Crystal; Symmetry; Case; Theory; Remark; Result
quartz (SiO2); P3221; N-for-O substitution (N_O), charge 0, C1 symmetry, atom: the defect's N, with 2 Si as neighbours; DFT-r2SCAN; -; Si–N–Si valence angle 136 deg
Hf2=O• dangling bond near the a-HfO2/1L WSe2 interface; -; 1.5 Å into the a-HfO2 from interface 1; HSE06+D3(BJ); one site in one model; "M_tot (spin) for charge state -1 0.00 Bohr magnetons; shortest bond length of the O atom, to Hf, charge state -1 1.929 Å; IAO charge on the oxygen atom (q = -1) -0.73 e"
zinc-blende Si0.5Ge0.5; -; vacancy-vacancy pair (V_Ge–V_Si), an ordered alloy, charge -2, spin 1, about Cs symmetry, nucleus: Si with 3 Ge at 2.41 to 2.51 Å, 4.33 Å from the atom with the most spin, mean of 2 alike; PBEsol on HSE06 geometries; "not a gapped ground state in this method; the isotropic part lacks core polarization"; "²⁹Si isotropic hyperfine coupling constant -30.5 MHz; anisotropic HF interaction constant b for ²⁹Si (defined by A∥ = a + 2b) -2.24 MHz"
dissociation step *Mo(CO)2 → *Mo(CO) + *CO on the (110) facet of Mo; -; -; harmonic transition-state theory on r²SCAN+rVV10//rev-vdW-DF2; "the same calculation in rev-vdW-DF2 missed its lab check on barriers; an earlier saddle may be higher; the saddle is mainly another motion than the bond's breaking"; "log10 of the forward rate constant in s⁻¹ at 200 °C 8.2; log10 of the forward rate constant in s⁻¹ at 300 °C 9.3; log10 of the forward rate constant in s⁻¹ at 400 °C 9.9; log10 of the site-normalized backward rate constant in s⁻¹ at unit coverages, 300 °C 13.1"
beta-Ga2O3; C2/m; Li on Ga's site, on the Ga site with 4 O neighbours at a mean 1.84 Å, net spin 1 μB at charge -1 and 0 μB at charge -2, in a metastable form at charge -2; DD-r²SCAN; -; "transition level ε(1−/2−) measured from the VBM 2.62 eV; transition level ε(1−/2−) measured down from the CBM 2.92 eV"
non-crystalline In-Ga oxide of metal composition In:Ga = 2:1; -; O atom (bonded to 4 In at 2.17 to 2.22 Å), quenched sample no. 2, free of defects; DFT-r2SCAN; "such values missed their lab check; a learned potential made the glass"; "¹⁷O quadrupole coupling constant (C_Q) 2.09 MHz; quadrupolar asymmetry parameter ηQ 0.66"
12.5% Ce-substituted polar orthorhombic HfO2 (Pca21) with layer-by-layer dopant filling of adjacent cation planes normal to a; -; Hf28Ce4O64 cell at its equilibrium lattice parameters; DFT-HSE06; not checked against measurements; "polycrystalline bulk modulus in the Hill approximation 210 GPa; polycrystalline shear modulus in the Hill approximation 108 GPa"
organosilicate glass (SiCOH) with CH3/Si = 1/3 (Si30C10O55H30 model); -; reaction Si-O + HF → Si-F + H-O of one molecule with one Si-O bond, one 1.63 Å bond screened for a low transition-state energy, first shell of attacked Si: 4 O, of leaving O: 2 Si at 127° from the bond, before the molecule is introduced; r²SCAN+rVV10; the glass is a bond-switching model; "Bader effective charge of the Si being attacked 3.26 e; Bader charge of the leaving oxygen -1.63 e"
c-Si; -; Fe in an interstitial position (Fe_i), charge +1, spin 3/2, about C3v symmetry, nucleus: Si with 4 Si at 2.35 to 2.42 Å and 1 Fe at 2.43 Å, 2.43 Å from the atom with the most spin, mean of 3 alike; r²SCAN on HSE06 geometries; the isotropic part lacks core polarization; "²⁹Si isotropic hyperfine coupling constant -4.74 MHz; anisotropic HF interaction constant b for ²⁹Si (defined by A∥ = a + 2b) 1.64 MHz"
one Ag atom on free-standing monolayer h-BN with a single B vacancy whose 3 rim atoms are replaced by O; -; -; HSE06+rVV10 on r²SCAN+rVV10 geometries; not checked against measurements; out-of-plane migration barrier through the layer from the landing site 3.91 eV
aqueous species Ga(C6H5O3)(H2O)4²⁺; -; "octahedral, singlet, ligand bound by 1 carbonyl O and 1 phenolic O; ligand, in any protonation state: maltolate"; ωB97M-V/SMD//B3LYP-D4 with no outer waters; -; "Wiberg bond order from Ga to the ligand's phenolic O 0.52; Wiberg bond order from Ga to the ligand's carbonyl O 0.45; smallest Ga–O(water) Wiberg bond index (WBI) 0.36; maximum Ga–OH₂ Wiberg bond index 0.38"
amorphous In-Ga-Zn oxide (In:Ga:Zn = 1:1:4); -; "O atom (neighbours Zn at 1.90 Å (which has 4 O), Zn at 1.97 Å (4 O), Zn at 1.98 Å (3 O), Zn at 1.99 Å (5 O); 3.06 Å from the defect) at an O vacancy holding one H (charge +1; as H on metal; the missing O was bonded to 4 Zn; nearest metals Zn at 2.0 Å, Zn at 2.0 Å, Zn at 2.0 Å, Zn at 3.0 Å and Zn at 3.4 Å)"; LAK on r²SCAN geometries; "such values missed their lab check; a learned potential made the glass"; "¹⁷O quadrupole coupling constant (C_Q) -1.44 MHz; quadrupolar asymmetry parameter ηQ 0.73"
wz-GaN:Zn,Ta with 4.17% Zn and 2.08% Ta as percentages of all cation sites; -; cell and ions relaxed to zero stress, one Ga45Zn2TaN48 SQS cell, single ferroelectric domain; DFT-r2SCAN; not checked against measurements; "stiffness tensor element c11 349 GPa; stiffness tensor element c12 132 GPa; stiffness tensor element c13 97 GPa; stiffness tensor element c33 380 GPa; stiffness tensor element c44 93 GPa"
monoclinic HfO2; -; Te-for-O substitution (Te_O), O site with 4 Hf ligands, mean bond length 2.20 Å, net spin moment 0 μB when the charge is +4 and 1 μB when it is +3; DFT-HSE06; "it has rearranged away from the named sites; one charge is never the lowest (negative U); an unsure charge correction; the host also self-traps holes; such values missed their lab check"; full width at half maximum of the emission band at 0 K for hole capture at charge +3 0.54 eV
gaseous ReI⁺; -; sextet, cation of: rhenium monoiodide; ωB97X-D3(BJ); -; "ZPE 0.016 eV; harmonic vibrational frequency 256 cm⁻¹"
pristine monoclinic ZrO2(-111) slab after adding 10.5 HF per nm² as adsorbate; -; 1.33 nm² surface cell; r²SCAN+rVV10; a rebuilt layer, which a real surface needn't reach; "E_VBM − E_vac of the slab -7.04 eV; lowest empty electronic level of the slab, measured from vacuum -2.98 eV"